Task: estimate the r2SCAN result for Ca1 P2 Pd4 Si2 Y1 [Pmn21] (superlattice, 2/2 stacking).
Answer: average distance from Y to its 16 nearest neighbors 3.165 Å